Calculated properties

Within DFT-HSE06, NbHfC2 in R3m is found to have a density of electronic states g(E) within roughly 0.2 eV on either side of the Fermi level of 0.403 states/eV per atom, an average electron speed at the Fermi level of 3.928 10⁵ m/s, a polycrystalline shear modulus in the Voigt-Reuss-Hill approximation of 126.5 GPa, a Hill-averaged Young's modulus of 327.9 GPa, a C11 of 494.6 GPa and a C12 of 139.2 GPa. Within HISS, Pt5PdLa4Ca2 in I4/mmm is found to have a density of electronic states g(E) within roughly 0.4 eV on either side of the Fermi level of 0.425 states/eV per atom and a mixing energy relative to CaLa2Pd3 and CaLa2Pt3 in the P4/mmm structure of -3.735 meV atom⁻¹. Within LAK, Cu2BaSi2N in Fmmm is found to have a density of electronic states g(E) within roughly 0.4 eV on either side of the Fermi level of 0.294 states/eV per atom. VZrTiSe6 in R3 (lattice fixed to that of TiZrSnSe6) was studied in DFT-HSE06, where its density of electronic states g(E) within roughly 0.2 eV on either side of the Fermi level equals 0.351 states/eV per atom, its DOS spin polarization near EF equals 46.28 % and its largest atomic spin magnetic moment equals 1.816 μ_B. Within DFT (LDA), ordered MnFe2Al1.5In1.5 in I4/mmm (remark: doubtful: it includes the strain energy of another functional's geometry) is found to have a formation energy of 0.17 eV/atom. Within DFT-PBEsol, ordered Sn0.5Ge0.5 in P-3m1 (at 1 GPa) is found to have a softest optical mode frequency at q = 0 (negative if unstable) of 30.30 1/cm. ordered In0.75Ga0.25Se in R3m (+3% (0001) biaxial strain, out-of-plane dimension fixed) was studied in GW (G₀W₀@r2SCAN), where its calculated smallest direct gap equals 0.753 eV. ZnAuZrHf in P4mm was studied in WC, where its calculated VBM–CBM gap equals 0.00 eV.